When C15 ScAl2 [Fd-3m] is calculated with DFT (r2SCAN), the cohesion energy is 4.27 eV per atom.
We ran DFT (r2SCAN) on orthorhombic sodium osmium oxide (NaOsO3) [Pnma, no. 62] and found that its cohesion energy is 4.98 eV per atom.
We ran DFT (r2SCAN) on hexagonal platinum boride (Pt2B) [P63/mmc, no. 194] and found that its cohesion energy is 6.02 eV per atom.
When Ca3WO6 [P21/c] (on the r2SCAN structure) is calculated with RPA, the cohesion energy is 5.79 eV per atom.
We ran DFT (r2SCAN) on Cd12Ge17B8O58 [P-4] and found that its cohesion energy is 4.97 eV per atom.
When eitelite Na2Mg(CO3)2 is calculated with DFT (r2SCAN), the cohesion energy is 5.32 eV per atom.
We ran diffusion Monte Carlo on α-Na2B4O7 [P-1] (on the r2SCAN structure) and found that its cohesion energy is 6.09 eV per atom.
We ran DFT (r2SCAN) on monoclinic Ga2S3 [Cc, no. 9] and found that its cohesion energy is 3.72 eV per atom. Measurements on Ga2S3 (Cc) find a cohesive energy of 3.92 eV per atom (heats of formation).
When tetragonal CsAuCl3 perovskite is calculated with r2SCAN+rVV10, the cohesion energy is 3.03 eV per atom.
When NaIn(TeO3)2 [Pbca] is calculated with r2SCAN+rVV10, the cohesion energy is 4.10 eV per atom.
We ran r2SCAN+rVV10 on calcium ferrite-type SrIn2O4 and found that its cohesion energy is 4.98 eV per atom.
We ran r2SCAN+rVV10 on cubic GaV4S8 and found that its cohesion energy is 4.80 eV per atom.